According to r2SCAN+rVV10, an unsupported 10-cation-layer slab model of the rutile (P42/mnm) TiO$_2$ (001) surface (2×2 cell, with 4 × (O replaced by NH) on each face per 84 Å² cell) (remark: not checked against measurements; sensitive to the arrangement of H; the k-mesh can miss a band edge) has an EA (bulk band edge, mean of both faces) of 3.42 eV.

At the r2SCAN+rVV10 on rev-vdW-DF2 geometries level, an ordered monolayer of the carboxylic acid C3H6O2 (R-COOH → RCOO* + H*, R = ethyl, H* on a surface anion) on clean ($\bar{1}$11) surface of monoclinic HfO$_2$ (2.29 molecules per nm², 1 per cell) (remark: this kind of calculation missed its lab check; such changes were mostly too negative) shows a change in work function after coating, taken as the vacuum-level step with band bending neglected of -1.43 eV.

According to DD-PBE0 on HSE06 geometries, the N-C pair (N$_{i}$–C$_{Si}$) in Si (elemental silicon) (charge 0, spin 1/2, about C1 symmetry, nucleus: N with 3 Si at 1.73 to 1.79 Å, part of the defect, 1.73 Å from the atom with the most spin) has an isotropic ¹⁴N hfcc of 5.77 MHz, a dipolar hyperfine coupling T of ¹⁴N (A∥ = A$_{iso}$ + 2T) of 0.86 MHz, a quadrupolar coupling constant C$_Q$ for nitrogen-14 of -2.42 MHz and an atomic spin population (Voronoi partitioning) of 0.019 electrons.

At the harmonic transition-state theory on rev-vdW-DF2 level, bond cleavage in MoNI$_3$* yielding MoNI$_2$* and I* on the Mo/N-terminated (001) facet of β-phase Mo$_2$N (remark: this method missed its lab check on barriers; the program warned about an electronic state) shows a base-10 logarithm of the forward reaction rate constant in s⁻¹ at 200 °C of 11.9, a base-10 logarithm of the forward reaction rate constant in s⁻¹ at 300 °C of 12.0, a base-10 logarithm of the forward reaction rate constant in s⁻¹ at 400 °C of 12.0 and a log10 of the reverse reaction rate per site in s⁻¹ at unit coverages and 300 °C of 7.8.

At the HSE06 on r2SCAN geometries level, an O atom (bonded to 4 In at 2.11 to 2.19 Å) in In-Ga-O in the amorphous phase (In:Ga at. ratio 3:1) (defect-free, quenched sample 4) (remark: such values missed their lab check; a learned potential made the glass) shows a ¹⁷O QCC (C_Q) of -1.03 MHz.

At the ωB97M-V//ωB97X-D3(BJ) level, gaseous Rh(CO)(NO) (name: carbonyl(nitrosyl)rhodium) (remark: spin-contaminated) shows an anion relaxation energy (E$_{relaxed}$ − E$_{neutral}$ geometry) of -0.36 eV.

At the HSE06 on r2SCAN geometries level, an In atom (with a share of the trapped electrons; neighbours O at 2.18, 2.19 and 2.21 Å; nearest metal Zn at 2.62 Å; 5.62 Å from the defect) at interstitial H (charge -1; as a hydroxyl; nearest metals Zn at 2.3 Å, Zn at 2.3 Å, Zn at 2.5 Å, In at 2.6 Å and Ga at 2.7 Å) in amorphous oxide with a metal composition of In:Ga:Zn = 5:1:6 (remark: such values missed their lab check, which had only other elements; a learned potential made the glass; it may ionize in a larger cell; metals trap two of the electrons, and in HSE06 such forms are almost never as stable as charge +1; includes a lasting rearrangement of the glass) shows a ¹¹⁵In NQCC (C_Q) of 328 MHz and a η (EFG) of 0.60.

At the r2SCAN+rVV10 level, the hydroxyl-covered (111) facet of bixbyite-structured Y$_2$O$_3$ carrying 3.1 bridged OH groups per square nanometer, after taking up 2.1 HF per square nanometer (1.94 nm² cell) shows a back-bond scission count per cell of 0.0.